Q: What does r²SCAN+U give for CoGaGeO5 (space group P4/nmm) (remark: the magnetic order is undecided)?
A: The largest site-resolved magnetic moment is 2.80 μ_B and the μ_0M is 0.00 T.

Task: estimate the r²SCAN result for vanadium tungsten silicide (VWSi2) (space group P21, #4).
Answer: largest site-resolved magnetic moment 0.57 μ_B, μ_0M 0.00 T, magnitude of the spin polarisation P at the Fermi energy 0.00 % and energy gain of the FM state over the most stable alternative spin configuration -11 meV per magnetic atom